crystal	case	theory	remark	a_iso(¹¹⁹Sn) [MHz]	A_dip(¹¹⁹Sn) (A∥ = A_iso + 2A_dip) [MHz]
rutile O2Sn	Al(Sn)–Al(Sn), charge 0, spin 1, about C1 symmetry, nucleus: Sn with 6 O at 2.06 to 2.10 Å, 3.54 Å from the atom with the most spin	PBEsol on HSE06 geometries	not a gapped ground state in this method; the isotropic part lacks core polarization	32.9	-0.32